HSE06 gives GdTaO4 (#14) a computed energy band gap of 5.30 eV.
PBEsol gives Nb10V14GaSn7H2 (#65) an average volume per atom of 15.3 Å3/atom.
r2SCAN gives URuIr2 (#123) a density ρ of 18.73 g/cm^3, an E_hull (compound itself excluded from the hull) of -24 meV/atom, an energy of cohesion of 7.13 eV/atom and a DOS(E_F) of 0.55 per eV per atom.
r2SCAN predicts that ScZrMn3Co (#38) has an average volume per atom of 15.5 Å3/atom.
r2SCAN+rVV10 gives ZrAs2Se5 (#5) an average volume per atom of 25.9 Å3/atom.
r2SCAN+rVV10 predicts that FePdSb4 (#10) has a B_0 of 95 GPa.
PBEsol predicts that a (111)-oriented surface of UTi (#51) has a work function of 3.88 eV.
r2SCAN+rVV10 predicts that ScCr3As3 (C2/m) has an average volume per atom of 17.2 Å3/atom.